According to transition-state theory on optB88-vdW//r²SCAN+rVV10 (no better than guessing on published processes), the initial uptake of GeCl4 with no inhibitor on Si(100)-(2×1):H with one H per dimer atom versus amorphous SiO$_2$ with 4.1 OH nm⁻² (precursor at 10 Pa) (remark: r2SCAN+rVV10 missed its lab check on sticking probabilities; first steps on ideal surfaces, not a film's selectivity; one patch of a glass that a learned potential made; the reference surface relaxed to a lower form; the slab has a lower form; this approach missed its lab check on selectivity; uptake on SiO2 may be too high) has a log₁₀[r$_{uptake}$(H-terminated Si)/r$_{uptake}$(SiO$_2$)] at 400 °C of -3.7, a log₁₀[r$_{uptake}$(H-terminated Si)/r$_{uptake}$(SiO$_2$)] at 500 °C of -3.0 and a log₁₀[r$_{uptake}$(H-terminated Si)/r$_{uptake}$(SiO$_2$)] at 600 °C of -2.4.